| formula | symmetry | method | remark | result |
|---|---|---|---|---|
| monoclinic PdAg5Au2 | Cm | r2SCAN | metallic, and in good metals electrons carry most of the heat | bulk modulus divided by modulus of rigidity 3.63; speed of sound (longitudinal) 3.65 km/s; shear-wave speed cs 1.64 km/s; Debye sound velocity vD 1.85 km/s; ΘD 214 K; minimum lattice thermal conductivity 0.58 W m⁻¹ K⁻¹ |
| CrSnO2 | R-3m | r2SCAN+U | - | oxygen electric field gradient (Vzz) 1.15 ×10²¹ V/m²; O quadrupolar asymmetry parameter ηQ 0.00; size of the O NMR quadrupolar coupling CQ 0.714 MHz; highest O NQR frequency 0.214 MHz |
| Tl2H2Te | R-3m | r2SCAN+rVV10 | - | occupied Te 5s band center relative to the valence band maximum -10.97 eV; electron occupation of the 5p subshell per tellurium atom 4.4; occupied Te 5p band center relative to the valence band maximum -2.29 eV |
| C14H6Ag2N2NiO10 | P-1 | r2SCAN+rVV10 | - | hole density-of-states effective mass 4.8 m0; 300 K effective density of valence-band states NV 2.6e+20 cm^-3; energy separation to the next valence band of the same spin 0.11 eV |